Simulation summary

Formula  System  Theory  Remark  Result
low-density non-crystalline InGaZnO4 (mass density 5.24 g/cm³)  O atom (bonded to 2 In, 1 Ga and 1 Zn; 2.69 Å from the defect) at an O vacancy (charge 0; the missing O was bonded to 2 In and 2 Zn; nearest metals In at 2.1 Å, In at 2.1 Å, Zn at 2.5 Å, Zn at 2.6 Å and Ga at 3.7 Å)  DFT (r2SCAN)  such values missed their lab check; a learned potential made the glass; includes a lasting rearrangement of the glass  quadrupole coupling C_Q of ¹⁷O 3.00 MHz; field-gradient asymmetry η 0.56
a-In-Ga-O (cation ratio In:Ga = 3:1)  O atom (bonded to 3 In; 3.99 Å from the defect) at an O vacancy (charge +2; the missing O was bonded to 4 In; nearest metals In at 2.0 Å, In at 2.2 Å, In at 2.3 Å, In at 3.0 Å and Ga at 3.2 Å)  LAK on r2SCAN geometries  such values missed their lab check; a learned potential made the glass  quadrupole coupling C_Q of ¹⁷O 3.73 MHz